{"compound": "amorphous In-Zn oxide (In:Zn = 1:5)", "system": "Zn atom (bonded to 4 O; 3.68 Å from the defect) at an O vacancy holding one H (charge -1; as H on metal; the missing O was bonded to 2 In and 2 Zn; nearest metals Zn at 1.8 Å, Zn at 2.0 Å, In at 2.3 Å, In at 2.7 Å and Zn at 3.4 Å)", "method": "LAK on r2SCAN geometries", "remark": "such values missed their lab check; a learned potential made the glass; it may ionize in a larger cell; metals trap two of the electrons, and in HSE06 such forms are almost never as stable as charge +1", "C_Q(⁶⁷Zn) [MHz]": 21.5}
{"compound": "the reaction HCOOH* → COOH* + H* on Rh(111) precovered with 1.3 hfac per nm²", "system": "1.57 nm² cell, hfac: hexafluoroacetylacetonate", "method": "RPBE//rev-vdW-DF2", "remark": "not checked against measurements", "ΔE_rxn (species adsorbed separately) [eV]": -0.45}
{"compound": "a single Ta adatom on Pd(111)", "method": "r2SCAN+rVV10", "remark": "this method missed its lab check on barriers; the slab's magnetism may be an artefact", "lowest hopping diffusion barrier [eV]": 0.074}
{"compound": "interstitial H in amorphous In-Sn oxide (In:Sn = 9:1)", "system": "153-atom sample no. 4, Fermi level at the conduction band minimum, against ½H2", "method": "HSE", "remark": "a learned potential made the glass; not checked against measurements", "formation energy at the most stable site in charge state +1 [eV]": -1.40, "formation energy at the most stable site in charge state -1 (hydride only at charge -1) [eV]": 1.32}
{"compound": "C_Si–F complex near the interface between SiO₂ and the polar faces of 4H-SiC", "system": "0.8 Å into the 4H-SiC from interface 1, the Si face, (0001), of 4H-SiC against SiO2", "method": "HSE", "remark": "one site in one model; shallow levels aren't counted", "lowest-formation-energy charge state with the Fermi level at the valence band edge of 4H-SiC [e]": 1, "lowest-formation-energy charge state at the 4H-SiC conduction band minimum [e]": 0.00}
{"compound": "wurtzite aluminum nitride", "space_group": "#186", "system": "point defect Oᵢ, net spin 1 μB at charge +1 and 0 μB at charge 0", "method": "HISS", "remark": "the same atoms are lower as another defect", "offset ΔQ of the potential energy curve minima for charge states +1 and 0 [amu^½ Å]": 2.69, "largest single-atom relaxation between charge states +1 and 0 [Å]": 0.40}
{"compound": "the reaction 5 MoO2Cl2(g) + 31/2 SiH3N(CH3)2(g) → Mo5Si3(s) + 5/2 SiCl4(g) + 31/2 CH3NCH2(g) + 10 SiO(g) + 31 H2(g)", "method": "CCSD(T) with measured sublimation enthalpies and rev-vdW-DF2's formation energy of the solid", "ΔH_rxn(298 K) [eV]": 18.56}
{"compound": "WSe₂ multilayer (6 layers, AbA/BcB/AbA/BcB/CaC/BcB stacking, bottom to top)", "system": "sites lettered from the bottom, anions in capitals", "method": "r2SCAN+rVV10", "remark": "not checked against measurements", "valence-band maximum (VBM) at Γ vs. vacuum above the slab [eV]": -5.051, "layer 1 contribution to the VBM (layers counted from the bottom) [%]": 1, "layer 2 contribution to the VBM (layers counted from the bottom) [%]": 7, "layer 3 contribution to the VBM (layers counted from the bottom) [%]": 16, "layer 4 contribution to the VBM (layers counted from the bottom) [%]": 33, "layer 5 contribution to the VBM (layers counted from the bottom) [%]": 35}
{"compound": "amorphous In2O3", "system": "H atom (of a hydroxyl; nearest O at 0.967 and 2.26 Å; its O has In at 2.28 Å (which has 7 O), In at 2.35 Å (6 O), In at 2.58 Å (4 O)) at interstitial H (charge -1; as a hydroxyl; nearest metals In at 2.6 Å, In at 2.7 Å, In at 2.7 Å, In at 2.9 Å and In at 2.9 Å)", "method": "HSE06 on r2SCAN geometries", "remark": "such values missed their lab check, which had only other elements; a learned potential made the glass; metals trap two of the electrons, and in HSE06 such forms are almost never as stable as charge +1; includes a lasting rearrangement of the glass", "electric quadrupole coupling constant C_Q of the ²H nucleus [MHz]": 0.303, "electric field gradient asymmetry parameter": 0.03}
{"compound": "β-Ga₂O₃(-201) capped with amorphous SiO₂", "system": "Si atom (bonded to 4 O at 1.60 to 1.74 Å; 2.9 Å from the defect's centre; 0.3 Å into the amorphous SiO2 from the interface) at an O vacancy (charge 0; 1.3 Å into the amorphous SiO2 from the interface) in a stack", "method": "PBEsol ΔSCF on HSE06 geometries", "remark": "atoms' shifts narrowly missed their lab check; one small model of the interface; the frozen core made Si's shifts 12% too large in test molecules", "E_B(Si 2p, with defect) − E_B(Si 2p, same atom without defect) [eV]": 0.15, "Si 2p initial-state shift referenced to the same atom without the defect [eV]": 0.25, "core-hole screening contribution to the Si 2p shift with respect to the same atom in the absence of the defect [eV]": -0.10}
{"compound": "Ta-site-substituted KTaO₃ in the perovskite structure (2 Nb per 8 f.u.)", "system": "one quasi-random cell, stress-free, space group P4mm, pseudocubic axes a ≤ b ≤ c, single domain at 0 K and fixed strain", "method": "LDA", "remark": "the same calculation in r2SCAN+rVV10 missed its lab check; functionals disagree on how polar it is; the cell is polar, so this may be a frozen ferroelectric's response; the soft mode is very sensitive to the pseudopotentials", "differential permittivity along b averaged over fields from −1 to +1 MV/cm": 159, "field-induced polarization along b at 1 MV/cm [μC cm⁻²]": 13.99, "energy-storage density W at E = 1 MV/cm (E ∥ b) [J/cm³]": 4.68}
{"compound": "C-doped BAs (F-43m, 6.25% of B sites substituted, 2.3×10²¹ cm⁻³)", "system": "periodic array of neutral dopants, at the undoped r2SCAN lattice, no spin-orbit coupling", "method": "r²SCAN", "remark": "the same calculation in HSE06 missed its lab check", "calculated band-gap change ΔE_g for jellium electron doping of the pure host to the same carrier concentration [eV]": -0.019, "optical mass m_opt with the donors replaced by host atoms and jellium at the same free-electron count [m₀]": 0.404, "bare plasma frequency ω_p of the dopant-free host with equally many electrons in jellium [eV]": 2.79}
{"compound": "wurtzite zinc oxide", "space_group": "#186", "system": "point defect Os_Zn, in its lowest form at each charge", "method": "HSE", "remark": "not checked against measurements", "defect relaxation volume in charge state +2 at E_F = E_VBM [Å³]": 11.5, "charge-state +2 relaxation volume, Fermi level pinned to the conduction band edge [Å³]": 16.6, "strain derivative of the defect formation energy, dE_f/dε, for biaxial tension in the (001) plane, q = +2, E_F at the VBM [meV/%]": -172, "∂E_form/∂ε for [100] uniaxial loading with free lateral relaxation, tensile strain positive, charge +2, Fermi energy at the VBM [meV/%]": -48}
{"compound": "gas-phase dissociative electron attachment e⁻ + HfH(NMe2)2 → HfH(NMe2) + NMe2⁻", "method": "r2SCAN-D4//ωB97X-D3(BJ)", "remark": "not checked against measurements; the spin-orbit correction may lower a closed shell slightly too much", "0 K thermochemical threshold energy [eV]": 3.65}
{"compound": "polar orthorhombic (Pca21) ZrO2 with Sc on 6.25% of the cation sites and Mo on 3.12% of the cation sites", "system": "stress-free, one quasi-random Zr29Sc2MoO64 cell, uniform polarization reversal with oxygen crossing the cation planes, through Pbcm", "method": "HSE06 on r2SCAN+rVV10 geometries", "calculated band-gap energy (at the transition state) [eV]": 3.19}
{"compound": "HfSi₂ (hafnium disilicide)", "space_group": "#63", "system": "unsupported Ø 0.47 nm nanowire with [100] axial orientation, made, 4 atoms per repeat, as HfSi3", "method": "PBEsol on rescaled r2SCAN geometries", "max. site magnetic moment [μB]": 0.36, "minimum atomic magnetic moment m_min (negative when opposite to the largest moment) [μB]": 0.03, "Σμ_i over all atoms in the 4-atom cell [μB]": 0.45}
{"compound": "ordered In₀.₂₅Al₀.₇₅P", "space_group": "#215", "system": "point defect Rh_Al, an ordered alloy", "method": "r²SCAN", "Bader charge of the Rh atom in charge state +2 [e]": 0.03, "Bader charge of the Rh atom in charge state +1 [e]": 0.05}
{"compound": "ordered Hf₀.₅Zr₀.₅O₂", "space_group": "#7", "system": "Oᵢ–W_Hf center, polar orthorhombic phase, Hf and Zr in alternate (001) planes, charge +1, spin 1/2, about C1 symmetry", "method": "PBEsol on HSE06 geometries", "remark": "this charge is never the stable one", "total hafnium spin population [electrons]": 0.00, "total oxygen spin population [electrons]": 1.01, "total tungsten spin population [electrons]": -0.02, "total zirconium spin population [electrons]": 0.01}
{"compound": "amorphous InGaZnO4 with 6.9 OH per nm²", "system": "surface O atom (bonded to Ga and In, and to Ta of the adsorbate; 0.6 Å below the adsorbate-free surface's top heavy atom) beside the adsorbed product of the step O-H* + O-Ta(NMe2)4* → (O)2Ta(NMe2)3* + HNMe2 (earlier: Ta(NMe2)5 binds at O-H and loses NMe2 as HNMe2), coverage 0.86 per nm²", "method": "PBEsol ΔSCF on r2SCAN+rVV10 geometries", "remark": "its lab check passed, but had no case like this; one small patch, and a learned potential made the glass; the surface is metastable, as it has a lower form; the product may have lower forms", "binding energy E_b of the oxygen 1s level with respect to the vacuum level of the surface without adsorbates (calibrated to one measured line) [eV]": 535.56, "O 1s core-level shift with respect to the substrate line [eV]": 0.91}
{"compound": "parallel bilayer of GaSe-type AlS on GaS in AbbA CaaC stacking", "system": "sites lettered from the bottom, anions in capitals, strained to a common lattice", "method": "rev-vdW-DF2 with spin-orbit coupling", "remark": "not checked against measurements", "valence band edge E_v relative to the upper vacuum level (at fractional position 0.20 along the line from Γ to K) [eV]": -6.157, "layer 1 contribution to the VBM (layers counted from the bottom) [%]": 56, "layer 2 contribution to the VBM (layers counted from the bottom) [%]": 44, "CBM energy at the M point referenced to the top-surface vacuum level [eV]": -4.328, "fraction of the CBM probability density in layer 1 from the bottom [%]": 14, "fraction of the CBM probability density in layer 2 from the bottom [%]": 86}
{"compound": "Al/Ru-terminated RuAl(110) with one outermost Al atom replaced by Sb", "method": "RPBE on rescaled rev-vdW-DF2 geometries", "remark": "the same calculation in rev-vdW-DF2 missed its lab check on pure metals", "formation energy of substitutional Sb at the Al site relative to SbH₃(g) − 3/2 H₂(g) and Al(s) [eV]": -1.26, "segregation energy ΔE_seg referenced to a like site 4.2 Å beneath the surface (negative values favour this site) [eV]": -1.37}
{"compound": "the gas-phase insertion BBr3 + GeH2 → BBr2GeH2Br", "method": "ωB97X-D3(BJ)", "reacting B-Br bond length in reactant 1 [Å]": 1.89, "B-Br Mayer BO (reacting bond, reactant 1)": 1.38, "B partial charge in the first reactant (Hirshfeld scheme) [e]": 0.09}
{"compound": "the reaction N2H4* → NH2NH* + H* on Ru(0001) precovered with 2.9 CH2CHCH2 per nm²", "system": "1.02 nm² cell", "method": "harmonic transition-state theory on optB88-vdW//rev-vdW-DF2", "remark": "the same calculation in rev-vdW-DF2 missed its lab check on clean surfaces' barriers; any barrier to entering the layer is left out", "log₁₀ of the reaction probability per gas-surface collision at 300 °C, without blocking by the layer": -0.1}
{"compound": "HfO₂(-111) (monoclinic, hydroxylated, 2.3 terminal OH nm⁻² + 2.3 bridging OH nm⁻²)", "system": "F atom (bonded to Ti, and to Hf of the surface; one of 2 alike) of intact adsorbed TiF4, coverage 0.76 per nm²", "method": "r2SCAN+rVV10", "d(F–Ti) [Å]": 1.88, "interatomic distance of the F-Hf bond (adsorbate to substrate) [Å]": 2.22, "perpendicular height above the outermost heavy atom of the adsorbate-free substrate [Å]": 0.4}
{"compound": "beta-silicon nitride", "system": "Hᵢ–Hᵢ center, net spin 1 μB at charge -1 and 0 μB at charge -2, in a metastable form at charge -1", "method": "r²SCAN", "remark": "one charge is never the lowest (negative U); the pair isn't bound at some charges; this method missed its lab check", "(−1/−2) CTL above the VBM [eV]": 1.97, "(−1/−2) CTL below the CBM [eV]": 3.02}
{"compound": "F on O's site in amorphous Ga-Zn oxide (Ga:Zn = 1:1)", "system": "at an O site originally bonded to Ga at 1.85 Å, Ga at 1.86 Å, Ga at 1.87 Å", "method": "HISS", "remark": "a learned potential made the glass; not checked against measurements; one site in one model; the ion has left its site, so it's more like an interstitial near a neutral vacancy; includes a lasting rearrangement of the glass", "(+1/−1) CTL below the CBM [eV]": 0.11}
{"compound": "SiH₂I₂* → SiHI₂* + H* on tetragonal WSi₂(112), Si-terminated, 4.8 CH₃ nm⁻² precoverage", "system": "1.24 nm² cell", "method": "optB88-vdW//rev-vdW-DF2", "remark": "the same calculation in rev-vdW-DF2 missed its lab check on clean surfaces' barriers; the surface itself rearranges; the layer rearranges into a higher form than its reference, and a lower one may exist; it binds differently on the clean surface", "coverage-induced shift of the transition-state energy from its clean-surface value, both relative to the gas phase [eV]": 1.12}
{"compound": "Nb(110) clean surface", "system": "reaction Ti(NMe2)4 → Ti(NMe2)3* + NMe2* (dissociative adsorption), 1.23 nm² cell", "method": "r2SCAN+rVV10", "remark": "not checked against measurements", "reaction energy ΔE, separated reactants → product [eV]": -2.67, "E_rxn at the most stable site found (product vs. separated reactants) [eV]": -3.37}
{"compound": "Ni₃Si (trinickel silicide)", "space_group": "#221", "system": "migration of the phosphorus interstitial, on the way P takes a site of Ni and pushes that atom out, at the highest saddle for diffusion in three dimensions, P next to 8 Ni and 4 Si, host Ni displaced off the lattice sites", "method": "r²SCAN", "partial charge on phosphorus from Bader analysis [e]": -0.23, "P Bader volume [Å³]": 11.4}
{"compound": "ZB gallium arsenide", "system": "Vac_As–Sn_Ga center, charge +1, spin 1/2, about Cs symmetry, nucleus: As with 4 Ga at 2.44 to 2.48 Å, 2.48 Å from the atom with the most spin, mean of 2 alike", "method": "DD-PBE0 on HSE06 geometries", "remark": "this charge is never the stable one; the sign means little, as η is near 1", "C_Q(⁷⁵As) [MHz]": 19.5}
{"compound": "vacuum-separated Hf₀.₅Zr₀.₅O₂ (001) slab containing 6 cation layers and constructed from the monoclinic structure (space group P21/c)", "system": "Hf and Zr in alternate planes, 2×1 cell, bare, doped with 1 La for Hf and 1 F for O per 53 Å² cell, dopants in the middle layers", "method": "r2SCAN+rVV10", "remark": "not checked against measurements", "average ECN of La": 7.2, "mean La–ligand bond length [Å]": 2.403, "mean QTAIM charge of La [e]": 2.17, "average number of cations coordinated to F": 3, "mean F–ligand bond length [Å]": 2.280, "mean QTAIM charge of F [e]": -0.81}
{"compound": "clean (10-10) facet of GaN", "system": "ordered monolayer of the carboxylic acid C3H6O2 (R-COOH → RCOO* + H*, R = ethyl, H* on a surface anion), 4.06 molecules per nm², 2 per cell", "method": "BEEF-vdW on rev-vdW-DF2 geometries", "remark": "not checked against measurements", "ΔE_rxn per molecule (vs uncoated surface + gas, negative if favourable) [eV]": -3.04}